Calculated properties

Calculations on O on N's site in a stack of amorphous HfO2 between TiN(001) electrodes (4.2 Å inside the electrode from interface 1, at a site bonded to 6 Ti, 8.6×10¹³ per cm²) with r2SCAN (remark: one site in one model) yield a distance from the O atom to its nearest bonded neighbour, Ti of 2.18 angstrom and a Bader charge of the O atom of -1.46 e.
With r2SCAN, we obtain for N-site O in TiN(111)/o-phase Hf0.5Zr0.5O2/TiN(111) (electrode site coordinated to 6 Ti, 3.5 Å in from interface 1, density per area 6.3×10¹³ cm⁻²) (remark: one site in one model) a distance from the O atom to its nearest bonded neighbour, Ti of 2.21 angstrom and a Bader charge of the O atom of -1.45 e.
Calculations on O on N's site in a stack of amorphous Ta2O5 between TiN(001) electrodes (4.2 Å inside the electrode from interface 1, at a site bonded to 6 Ti, 8.6×10¹³ per cm²) with r2SCAN (remark: one site in one model) yield a distance from the O atom to its nearest bonded neighbour, Ti of 2.19 angstrom and a Bader charge of the O atom of -1.46 e.
Calculations on O on N's site in a stack of amorphous Al2O3 between TiN(001) electrodes (4.2 Å inside the electrode from interface 1, at a site bonded to 6 Ti, 8.6×10¹³ per cm²) with r2SCAN (remark: one site in one model) yield a distance from the O atom to its nearest bonded neighbour, Ti of 2.16 angstrom and a Bader charge of the O atom of -1.46 e.
With r2SCAN, we obtain for O_i in an m-ZrO2(010) stack with TiN(001) electrodes on both sides (at a depth of 4.1 Å into the electrode from interface 1, 9.2×10¹³ cm⁻²) (remark: one site in one model; the defect moves or rebonds away from this site; only metastable here) a distance from the O atom to its nearest bonded neighbour, Ti of 2.16 angstrom and a Bader charge of the O atom of -1.44 e.